DFT results

- CsMnS2 (C2/c): hybrid DFT (HSE06) calculated band gap 1.21 eV